formula	symmetry	method	remark	calculated bandgap energy [eV]
Al2Si2O7	No. 15	DFT-HSE06	-	7.2
ErBiO3	R3c	DFT-HSE06	4f levels left out	4.3